DFT-HSE06 gives rhombohedral RbNdO2 (R-3m) (remark: 4f levels left out) a calculated energy gap of 4.84 eV. DFT-r2SCAN predicts that rhombohedral KPb2BiSe2S2 (R-3m) has a modulus of elasticity in shear of 22 GPa and a tensile modulus of 57 GPa. DFT-r2SCAN predicts that Sr7In (Pnma) has a density of 2.93 g/cc, an E_coh of 2.03 eV/atom and a Fermi-level density of states of 0.66 per eV per atom. DD-r2SCANH with spin-orbit coupling predicts that trigonal LiCuMgSe2 (P3m1) has a calculated energy gap of 2.39 eV. the study of a defect (r2SCAN+rVV10, along one configuration coordinate) gives a germanium substitutional on arsenic (GeAs) in orthorhombic LiBeB5As (Cmce) a room-temperature linewidth of the acceptor emission band of 0.42 eV and a HR factor of the defect of 9.0. DFT-r2SCAN gives the (10-12) surface of Ti4SnC3 (P63/mmc) a surface energy σ of 2.02 J/m^2. DFT-r2SCAN gives trigonal Li2Sr2Mg2SiTe3 (P-3m1) a calculated energy gap of 0.99 eV. DFT-r2SCAN predicts that a (001)-oriented surface of orthorhombic In4Ga2O9 (Cmcm) (remark: may be polar) has a surface energy σ of 1.35 J/m^2. DFT-r2SCAN gives CuAl3 (P4/mmm) a heat of formation of -0.10 eV/atom. DFT-r2SCAN gives rhombohedral K2Ti5N7 (R-3m) an atomic volume of 11.4 Å^3/atom. DFT-r2SCAN predicts that tetragonal Si5O4Se6 (I-4) has an atomic volume of 27.9 Å^3/atom. DFT-r2SCAN gives a (111)-oriented surface of cubic Sr6ZrO8 (Fm-3m) a ΔE_ads of undissociated CH4 at the r²SCAN level of -0.28 eV. r2SCAN+U gives orthorhombic Mo2O3 (Pbcn) a heat of formation of -1.92 eV/atom. DFT-HSE06 predicts that Na4Mg3CdH12 (P21/c) has a calculated energy gap of 3.26 eV. DFT-r2SCAN gives Ni2PtGa3 (P212121) an atomic volume of 13.2 Å^3/atom. r2SCAN+rVV10 predicts that LiAgSiS3 (C2221) has an atomic volume of 20.2 Å^3/atom. DFT-PBEsol predicts that Er3RhB4 (Pmmm) has a heat of formation of -0.66 eV/atom. DFT-r2SCAN predicts that tetragonal Ti3VReCoO (I41md) (remark: the magnetic order is undecided) has a site magnetic moment (max.) of 0.60 Bohr magnetons, a Js of 0.11 T, a magnitude of the spin polarisation of the Fermi-level density of states of 9 % and an energy advantage of parallel spin alignment over the best alternative arrangement of 0.3 meV per magnetic atom. HSEsol gives orthorhombic Sc24GeTe11S24 (Pmmm) a heat of formation of -1.87 eV/atom. DFT-r2SCAN predicts that monoclinic ThN2 (C2/m) has a K0 of 138 GPa. HSE06, as a correction to r2SCAN predicts that a (001)-oriented surface of monoclinic Ba4Sr3O2(O2)5 (C2/m) (remark: the crystal distorts in a learned potential) has a HSE06 ionization potential of the most stable surface of 2.12 eV and an electron affinity χ calculated with HSE06 of -1.30 eV. DFT-PBEsol gives hexagonal KLaO(CO3) (P-6m2) a magnetic moment per atom of 0.00 μ_B/atom. DFT-r2SCAN gives orthorhombic ScHfW3C5 (Pmma) a heat of formation of -0.45 eV/atom. DFT-r2SCAN gives trigonal Zr32O9N27 (P3m1) a density of 6.81 g/cc, an E_compound − E_competing phases of 62 meV atom⁻¹, an E_coh of 7.19 eV/atom and a Fermi-level density of states of 0.13 per eV per atom.